{"compound": "ZrNb3Si4", "space_group": "Pm", "method": "PBE", "theoretical density [g cm⁻³]": 6.242, "mean distance to the closest neighbouring atom [Å]": 2.537, "a-axis length [Å]": 5.117, "b lattice parameter [Å]": 3.764, "unit-cell parameter c [Å]": 6.660, "lattice parameter β (conventional cell) [°]": 90.70}
{"compound": "monoclinic Sr₆Y₂V₄O₁₅", "space_group": "#5", "method": "PBE+U", "a-axis length [Å]": 17.30, "b lattice parameter [Å]": 5.780, "unit-cell parameter c [Å]": 8.230, "lattice parameter β (conventional cell) [°]": 90.00}